First-principles data

an SnS-type monolayer of GeS, in a form with the cell's two metals shifted opposite ways, on the polar form's lattice / DFT (LDA) (remark: not checked against measurements) / E − E<sub>polar</sub> 80.46 meV per 4-atom cell
monolayer of GeSe isostructural with SnS, at +2% strain along the armchair axis with the other axis held, in a form with the cell's two metals shifted opposite ways, on the polar form's lattice / r2SCAN+rVV10 (remark: not checked against measurements; the gap closes away from the polar form, so it's sensitive to the k-mesh) / E − E<sub>polar</sub> 229.15 meV per 4-atom cell